Relaxed structures from a DFT study of NO adsorbed on bare MgO(100)

They can include metastable forms and reference structures, such as a clean host or a free molecule. Learned potentials proposed many of the starting structures, and made any amorphous part.

A slab (Mg48NO49, net moment 1 μB), relaxed in r2SCAN+rVV10 with the first 32 atoms held:
98
Lattice="11.8655 0 0 0 11.8655 0 0 0 21" pbc="T T F"
O 1.464 1.476 5
O 4.431 1.476 5
O 7.397 1.476 5
O 10.364 1.476 5
Mg 2.948 2.96 5.04
Mg 5.915 2.96 5.04
Mg 8.881 2.96 5.04
Mg 11.847 2.96 5.04
O 1.464 4.442 5
O 4.431 4.442 5
O 7.397 4.442 5
O 10.364 4.442 5
Mg 2.948 5.926 5.04
Mg 5.915 5.926 5.04
Mg 8.881 5.926 5.04
Mg 11.847 5.926 5.04
O 1.464 7.408 5
O 4.431 7.408 5
O 7.397 7.408 5
O 10.364 7.408 5
Mg 2.948 8.892 5.04
Mg 5.915 8.892 5.04
Mg 8.881 8.892 5.04
Mg 11.847 8.892 5.04
O 1.464 10.375 5
O 4.431 10.375 5
O 7.397 10.375 5
O 10.364 10.375 5
Mg 2.948 11.859 5.04
Mg 5.915 11.859 5.04
Mg 8.881 11.859 5.04
Mg 11.847 11.859 5.04
Mg 1.464 1.474 7.124
Mg 4.431 1.476 7.118
Mg 7.397 1.476 7.12
Mg 10.369 1.473 7.112
O 2.95 2.962 7.117
O 5.916 2.96 7.12
O 8.883 2.957 7.124
O 11.844 2.959 7.123
Mg 1.466 4.443 7.119
Mg 4.431 4.443 7.119
Mg 7.396 4.444 7.119
Mg 10.365 4.442 7.122
O 2.948 5.926 7.12
O 5.914 5.926 7.12
O 8.88 5.924 7.121
O 11.846 5.925 7.121
Mg 1.465 7.41 7.121
Mg 4.43 7.409 7.12
Mg 7.397 7.409 7.12
Mg 10.364 7.409 7.12
O 2.948 8.892 7.12
O 5.913 8.891 7.119
O 8.879 8.891 7.119
O 11.847 8.891 7.12
Mg 1.463 10.377 7.123
Mg 4.43 10.375 7.119
Mg 7.395 10.373 7.117
Mg 10.367 10.377 7.125
O 2.949 11.857 7.118
O 5.915 11.859 7.119
O 8.881 11.861 7.122
O 11.845 11.86 7.129
O 1.472 1.482 9.222
O 4.433 1.476 9.238
O 7.399 1.476 9.242
O 10.349 1.486 9.249
Mg 2.949 2.958 9.197
Mg 5.91 2.959 9.201
Mg 8.866 2.974 9.201
Mg 11.861 2.968 9.208
O 1.466 4.445 9.24
O 4.431 4.443 9.239
O 7.395 4.444 9.24
O 10.363 4.441 9.244
Mg 2.948 5.926 9.201
Mg 5.913 5.927 9.201
Mg 8.881 5.929 9.202
Mg 11.847 5.928 9.202
O 1.464 7.409 9.24
O 4.431 7.409 9.24
O 7.397 7.409 9.24
O 10.363 7.408 9.24
Mg 2.947 8.892 9.201
Mg 5.912 8.892 9.2
Mg 8.88 8.89 9.2
Mg 11.845 8.891 9.201
O 1.469 10.371 9.242
O 4.431 10.376 9.239
O 7.393 10.373 9.236
O 10.357 10.373 9.233
Mg 8.864 11.843 9.195
Mg 11.863 11.847 9.245
Mg 2.949 11.861 9.198
Mg 5.91 11.858 9.201
N 11.157 0.842 11.361
O 10.278 0.64 12.088

A slab (Mg48NO49, net moment 1 μB), relaxed in r2SCAN+rVV10 with the first 32 atoms held:
98
Lattice="11.8655 0 0 0 11.8655 0 0 0 21" pbc="T T F"
O 1.464 1.476 5
O 4.431 1.476 5
O 7.397 1.476 5
O 10.364 1.476 5
Mg 2.948 2.96 5.04
Mg 5.915 2.96 5.04
Mg 8.881 2.96 5.04
Mg 11.847 2.96 5.04
O 1.464 4.442 5
O 4.431 4.442 5
O 7.397 4.442 5
O 10.364 4.442 5
Mg 2.948 5.926 5.04
Mg 5.915 5.926 5.04
Mg 8.881 5.926 5.04
Mg 11.847 5.926 5.04
O 1.464 7.408 5
O 4.431 7.408 5
O 7.397 7.408 5
O 10.364 7.408 5
Mg 2.948 8.892 5.04
Mg 5.915 8.892 5.04
Mg 8.881 8.892 5.04
Mg 11.847 8.892 5.04
O 1.464 10.375 5
O 4.431 10.375 5
O 7.397 10.375 5
O 10.364 10.375 5
Mg 2.948 11.859 5.04
Mg 5.915 11.859 5.04
Mg 8.881 11.859 5.04
Mg 11.847 11.859 5.04
Mg 1.463 1.479 7.125
Mg 4.431 1.476 7.119
Mg 7.398 1.477 7.122
Mg 10.367 1.482 7.112
O 2.948 2.959 7.12
O 5.915 2.959 7.121
O 8.881 2.956 7.123
O 11.845 2.957 7.129
Mg 1.463 4.441 7.123
Mg 4.43 4.442 7.12
Mg 7.397 4.443 7.12
Mg 10.366 4.442 7.125
O 2.948 5.925 7.12
O 5.914 5.925 7.12
O 8.878 5.927 7.117
O 11.848 5.927 7.119
Mg 1.465 7.407 7.12
Mg 4.431 7.408 7.12
Mg 7.397 7.408 7.12
Mg 10.364 7.408 7.119
O 2.948 8.891 7.119
O 5.914 8.892 7.12
O 8.88 8.893 7.12
O 11.847 8.893 7.12
Mg 1.467 10.373 7.117
Mg 4.431 10.375 7.12
Mg 7.396 10.373 7.119
Mg 10.364 10.374 7.12
O 2.948 11.857 7.119
O 5.916 11.858 7.121
O 8.883 11.861 7.124
O 11.844 11.859 7.122
O 1.467 1.469 9.234
O 4.432 1.475 9.239
O 7.399 1.475 9.244
O 10.354 1.461 9.249
Mg 2.948 2.957 9.201
Mg 5.912 2.959 9.202
Mg 8.872 2.973 9.208
Mg 11.858 2.975 9.246
O 1.468 4.446 9.243
O 4.431 4.442 9.24
O 7.394 4.444 9.24
O 10.358 4.45 9.222
Mg 2.947 5.925 9.202
Mg 5.913 5.925 9.201
Mg 8.881 5.927 9.198
Mg 11.845 5.927 9.198
O 1.464 7.409 9.239
O 4.431 7.408 9.24
O 7.397 7.409 9.239
O 10.363 7.411 9.238
Mg 2.948 8.89 9.2
Mg 5.913 8.89 9.201
Mg 8.881 8.888 9.201
Mg 11.847 8.888 9.201
O 1.466 10.371 9.237
O 4.431 10.374 9.24
O 7.395 10.373 9.24
O 10.364 10.376 9.242
Mg 8.866 11.844 9.201
Mg 11.863 11.842 9.195
Mg 2.95 11.858 9.2
Mg 5.911 11.858 9.201
N 10.995 2.272 11.36
O 11.19 1.394 12.089

A slab (Mg48NO49, net moment 1 μB), relaxed in r2SCAN+rVV10 with the first 32 atoms held:
98
Lattice="11.8655 0 0 0 11.8655 0 0 0 21" pbc="T T F"
O 1.464 1.476 5
O 4.431 1.476 5
O 7.397 1.476 5
O 10.364 1.476 5
Mg 2.948 2.96 5.04
Mg 5.915 2.96 5.04
Mg 8.881 2.96 5.04
Mg 11.847 2.96 5.04
O 1.464 4.442 5
O 4.431 4.442 5
O 7.397 4.442 5
O 10.364 4.442 5
Mg 2.948 5.926 5.04
Mg 5.915 5.926 5.04
Mg 8.881 5.926 5.04
Mg 11.847 5.926 5.04
O 1.464 7.408 5
O 4.431 7.408 5
O 7.397 7.408 5
O 10.364 7.408 5
Mg 2.948 8.892 5.04
Mg 5.915 8.892 5.04
Mg 8.881 8.892 5.04
Mg 11.847 8.892 5.04
O 1.464 10.375 5
O 4.431 10.375 5
O 7.397 10.375 5
O 10.364 10.375 5
Mg 2.948 11.859 5.04
Mg 5.915 11.859 5.04
Mg 8.881 11.859 5.04
Mg 11.847 11.859 5.04
Mg 1.467 1.479 7.117
Mg 4.432 1.476 7.119
Mg 7.399 1.474 7.123
Mg 10.361 1.475 7.125
O 2.949 2.96 7.119
O 5.915 2.959 7.12
O 8.88 2.96 7.12
O 11.848 2.96 7.119
Mg 1.465 4.442 7.12
Mg 4.432 4.442 7.12
Mg 7.397 4.442 7.121
Mg 10.364 4.442 7.12
O 2.948 5.925 7.12
O 5.914 5.925 7.12
O 8.881 5.926 7.12
O 11.847 5.927 7.121
Mg 1.466 7.407 7.119
Mg 4.432 7.408 7.119
Mg 7.397 7.408 7.12
Mg 10.363 7.409 7.122
O 2.946 8.892 7.12
O 5.913 8.889 7.117
O 8.884 8.892 7.123
O 11.845 8.895 7.124
Mg 1.465 10.375 7.12
Mg 4.432 10.375 7.118
Mg 7.398 10.377 7.124
Mg 10.358 10.379 7.112
O 2.947 11.858 7.119
O 5.913 11.86 7.118
O 8.883 11.857 7.129
O 11.846 11.856 7.122
Mg 8.864 0.004 9.245
Mg 11.864 0.009 9.195
O 1.469 1.478 9.237
O 4.431 1.476 9.239
O 7.394 1.48 9.242
O 10.371 1.478 9.234
Mg 2.95 2.959 9.2
Mg 5.915 2.959 9.202
Mg 8.882 2.96 9.201
Mg 11.847 2.961 9.2
O 1.465 4.443 9.24
O 4.431 4.442 9.24
O 7.398 4.443 9.24
O 10.364 4.443 9.24
Mg 2.95 5.925 9.201
Mg 5.915 5.925 9.201
Mg 8.88 5.923 9.202
Mg 11.847 5.922 9.202
O 1.467 7.407 9.24
O 4.431 7.409 9.239
O 7.396 7.406 9.24
O 10.364 7.41 9.243
Mg 2.952 8.892 9.201
Mg 5.913 8.893 9.197
Mg 8.867 8.883 9.207
Mg 11.862 8.877 9.201
O 1.464 10.376 9.242
O 4.429 10.375 9.238
O 7.39 10.369 9.222
O 10.379 10.365 9.249
Mg 2.952 11.859 9.2
Mg 5.913 11.856 9.198
N 9.576 11.016 11.362
O 10.459 11.231 12.081

A slab (Mg48NO49, net moment 1 μB), relaxed in r2SCAN+rVV10 with the first 32 atoms held:
98
Lattice="11.8655 0 0 0 11.8655 0 0 0 21" pbc="T T F"
O 1.464 1.476 5
O 4.431 1.476 5
O 7.397 1.476 5
O 10.364 1.476 5
Mg 2.948 2.96 5.04
Mg 5.915 2.96 5.04
Mg 8.881 2.96 5.04
Mg 11.847 2.96 5.04
O 1.464 4.442 5
O 4.431 4.442 5
O 7.397 4.442 5
O 10.364 4.442 5
Mg 2.948 5.926 5.04
Mg 5.915 5.926 5.04
Mg 8.881 5.926 5.04
Mg 11.847 5.926 5.04
O 1.464 7.408 5
O 4.431 7.408 5
O 7.397 7.408 5
O 10.364 7.408 5
Mg 2.948 8.892 5.04
Mg 5.915 8.892 5.04
Mg 8.881 8.892 5.04
Mg 11.847 8.892 5.04
O 1.464 10.375 5
O 4.431 10.375 5
O 7.397 10.375 5
O 10.364 10.375 5
Mg 2.948 11.859 5.04
Mg 5.915 11.859 5.04
Mg 8.881 11.859 5.04
Mg 11.847 11.859 5.04
Mg 1.464 1.475 7.12
Mg 4.431 1.476 7.118
Mg 7.398 1.476 7.12
Mg 10.364 1.475 7.12
O 2.948 2.96 7.12
O 5.915 2.961 7.12
O 8.881 2.959 7.12
O 11.846 2.958 7.119
Mg 1.462 4.44 7.118
Mg 4.431 4.442 7.12
Mg 7.399 4.441 7.119
Mg 10.364 4.442 7.12
O 2.95 5.926 7.122
O 5.912 5.928 7.124
O 8.879 5.925 7.121
O 11.846 5.924 7.119
Mg 1.466 7.412 7.125
Mg 4.428 7.414 7.112
Mg 7.397 7.41 7.122
Mg 10.364 7.409 7.12
O 2.949 8.89 7.129
O 5.914 8.889 7.123
O 8.88 8.891 7.12
O 11.846 8.892 7.12
Mg 1.466 10.373 7.123
Mg 4.429 10.375 7.123
Mg 7.398 10.376 7.119
Mg 10.365 10.375 7.121
O 2.946 11.86 7.118
O 5.917 11.86 7.117
O 8.881 11.858 7.12
O 11.847 11.858 7.12
O 1.465 1.476 9.239
O 4.431 1.478 9.238
O 7.398 1.476 9.239
O 10.364 1.476 9.24
Mg 2.947 2.955 9.2
Mg 5.914 2.956 9.201
Mg 8.882 2.958 9.201
Mg 11.847 2.957 9.2
O 1.462 4.438 9.237
O 4.431 4.444 9.242
O 7.399 4.44 9.24
O 10.364 4.442 9.24
Mg 2.932 5.909 9.195
Mg 5.929 5.911 9.201
Mg 8.884 5.926 9.202
Mg 11.845 5.925 9.2
O 1.463 7.401 9.234
O 4.441 7.394 9.248
O 7.396 7.408 9.244
O 10.363 7.408 9.24
Mg 2.937 8.908 9.245
Mg 5.922 8.905 9.207
Mg 8.883 8.892 9.202
Mg 11.847 8.89 9.201
O 1.461 10.379 9.242
O 4.437 10.383 9.222
O 7.4 10.376 9.24
O 10.363 10.374 9.24
Mg 2.95 11.86 9.198
Mg 5.913 11.859 9.198
Mg 8.881 11.858 9.201
Mg 11.847 11.858 9.202
N 3.778 8.208 11.359
O 3.578 7.337 12.095
